First-principles data

the RPA on the rivals' mixture (on r²SCAN's orbitals) predicts that Ga2O9Sr2Ta2 (P-3m1) has an energy above the rivals' mixture by the RPA of 104 meV per atom.
the RPA on the rivals' mixture (on r²SCAN's orbitals) gives CMg2N2O (R-3m) an energy above the rivals' mixture by the RPA of 33 meV per atom.